Simulation summary

HISS gives the point defect Ruᵢ in m-HfO₂ (net spin 0 μB at charge 0 and 1 μB at charge -1, in a metastable form at charge 0) (remark: a lower electronic state was found; one charge is never the lowest (negative U); such barriers missed their lab check, and real ones can be far lower) an E_b,n (classical, CC diagram, q = 0 before capture) of 0.02 eV and an electron capture barrier from Marcus theory (initial charge state 0) of 0.01 eV.
HISS predicts that the point defect Se_O in sapphire (Al₂O₃) (net spin 1 μB at charge +3 and 0 μB at charge +2, in a metastable form at charge +3) (remark: one charge is never the lowest (negative U); such barriers missed their lab check, and real ones can be far lower) has a classical thermal barrier for hole capture from the 1D configuration-coordinate model, starting charge state +2 of 0.01 eV and a Marcus barrier for hole capture in charge state +2 of 0.00 eV.